When F on C's site at the threading edge (a-type) dislocation in hexagonal CSi (space group P6_3mc) (polytype 4H, 1/3⟨11-20⟩(1-100) slip system, ξ = [0001], minimum-energy core among those found, linear defect density of 1 per 10.1 Å) is calculated with HSE06 on r2SCAN geometries (remark: not checked against measurements), the lowest-formation-energy charge state in the dislocation core, E_F at midgap is 0.00 e, the lowest-formation-energy charge state in the bulk crystal, E_F at midgap is 1 e, the Fermi level above the bulk VBM at which the defect at the core changes between charge states +1 and 0 is 1.23 eV, the Fermi level above the bulk VBM at which the defect in the bulk changes between charge states +3 and +1 is 1.11 eV, the Fermi level above the bulk VBM at which the defect in the bulk changes between charge states +1 and 0 is 2.90 eV and the Fermi level above the bulk VBM at which the defect in the bulk changes between charge states 0 and -1 is 2.96 eV.
We ran HSE06 on r2SCAN geometries on Y on Al's site at the threading mixed (a+c) dislocation in AlN (space group P63mc) (Burgers vector 1/3⟨11-23⟩, line along [0001], glide plane (1-100), lowest core structure found, one defect per 10.0 Å of line) (remark: not checked against measurements) and found that its lowest-formation-energy charge state in the dislocation core, E_F at midgap is 0.00 e, its lowest-formation-energy charge state in the bulk crystal, E_F at midgap is 0.00 e and its Fermi level above the bulk VBM at which the defect at the core changes between charge states 0 and -1 is 3.76 eV.